Computed values

Calculations on FrOsF6 in R-3, rhombohedral with r2SCAN+SOC yield a total magnetic moment per atom of 0.37 Bohr magnetons per atom.